Computed values

Q: What does LDA give for a NiAs-type AlP(11-20) slab (P6_3/mmc) (7.2 Å thick) (remark: doubtful)?
A: The work function φ is 5.81 eV.

Task: estimate the r2SCAN result for the (010) surface of CeCoC2 (Cc) (10.4 Å film).
Answer: work function φ 2.98 eV

Task: estimate the PBEsol result for a TiIr5(100) slab (Cmmm) (7.6 Å thick).
Answer: work function φ 5.08 eV

Task: estimate the r2SCAN+D3(BJ) result for a Zr6AlAs2(10-10) slab (P-62m) (12.7 Å thick).
Answer: work function φ 3.49 eV

Q: What does AM05 give for a Zr3CoBi(010) slab (P2_1/m) (7.9 Å thick)?
A: The work function φ is 3.16 eV.

Q: What does r2SCAN give for a neutral vacancy on the Se sublattice (site 3 of 4) in a sheet of Nb3WSe8 (supercell of 36 atoms)?
A: The work function φ is 5.38 eV.

Task: estimate the PBEsol result for a SrY4Se5(110) slab (C2/m) (7.7 Å thick).
Answer: work function φ 3.34 eV

Task: estimate the HISS result for a Pt2NiAg(11-20) slab (R-3m) (8.2 Å thick).
Answer: work function φ 4.41 eV

Q: What does optPBE-vdW give for the (010) surface of Mg2TaN3 (C2/m) (4.6 Å film)?
A: The work function φ is 4.85 eV.

Task: estimate the BEEF-vdW result for a sheet of Nb2WS4Se2 (Cm) (2 layers) (remark: doubtful).
Answer: work function φ 6.21 eV

Q: What does optB86b-vdW give for a SrSiV2O8(11-20) slab (P-3) (7.9 Å thick)?
A: The work function φ is 5.86 eV.

Q: What does HSE06 give for the (100) surface of Pd5Au2Zn2 (C2/m) (11.2 Å film)?
A: The work function φ is 4.69 eV.

Task: estimate the PBEsol result for a Pd2AgSn4(10-11) slab (R-3m) (3.7 Å thick).
Answer: work function φ 4.33 eV

Task: estimate the WC result for a LiZrPtGa(110) slab (F-43m) (6.7 Å thick).
Answer: work function φ 3.26 eV

Task: estimate the HSE06 result for a V2O3(100) slab (C2/m) (14.9 Å thick).
Answer: work function φ 5.02 eV
As measured, V2O3 (R-3c) has a work function of 4.9 eV (average for clean surface).

Q: What does r2SCAN give for an Y3CoAl3Sn2(10-10) slab (P-62m) (18.6 Å thick)?
A: The work function φ is 3.57 eV.

Task: estimate the HSE06 result for a NiAs-type IrSn(010) slab (P6_3/mmc) (10.3 Å thick).
Answer: work function φ 4.39 eV

Task: estimate the r2SCAN+SOC result for a neutral vacancy on the W sublattice in a sheet of NbWS2Te2 (supercell of 36 atoms) (remark: doubtful).
Answer: work function φ 5.08 eV

Task: estimate the MVS result for an Y3Sn7(010) slab (Cmmm) (13.1 Å thick).
Answer: work function φ 3.96 eV

Q: What does PBEsol give for a Sc3Ir2Zn(110) slab (P4/mmm) (4.5 Å thick)?
A: The work function φ is 3.62 eV.

Task: estimate the PBEsol result for a Hf2Rh6C(111) slab (Fm-3m) (4.6 Å thick).
Answer: work function φ 4.97 eV

Task: estimate the LDA result for a Ti2FeIn(110) slab (P4/mmm) (4.1 Å thick).
Answer: work function φ 4.46 eV

Q: What does r2SCAN give for the (110) surface of MnAl (Pm-3m) (18.5 Å film)?
A: The work function φ is 4.42 eV.

Task: estimate the vdW-DF-C09 result for the (001) surface of YScIr (Pnma) (4.3 Å film).
Answer: work function φ 1.97 eV